[r²SCAN] Li3AgF6 (lithium silver fluoride) (space group No. 146): cell length a = 5.082 Å, lattice constant c = 13.83 Å, crystallographic density D_x = 3.907 g/cc, avg. NN distance r_NN = 1.950 Å
[r²SCAN+D3(BJ)] V2MoS8 (space group Cmm2), at 1.5 GPa: cell length a = 4.331 Å, cell parameter along the b axis = 22.11 Å, lattice constant c = 5.577 Å, crystallographic density D_x = 2.825 g/cc, avg. NN distance r_NN = 2.138 Å, shortest S nearest-neighbour distance = 2.004 Å
[r²SCAN] MoPt4 intermetallic (space group No. 87), -1.2% biaxial strain in the (001) plane: cell length a = 6.168 Å, lattice constant c = 3.962 Å, crystallographic density D_x = 19.31 g/cc, avg. NN distance r_NN = 2.734 Å, shortest Mo nearest-neighbour distance = 2.755 Å, d_max from Mo to its first coordination shell = 2.765 Å
[r²SCAN] W5Mo7 (space group P2/m), -2% biaxial strain in the (001) plane: cell length a = 5.363 Å, cell parameter along the b axis = 4.389 Å, lattice constant c = 7.886 Å, crystallographic density D_x = 14.23 g/cc, avg. NN distance r_NN = 2.680 Å, shortest Mo nearest-neighbour distance = 2.679 Å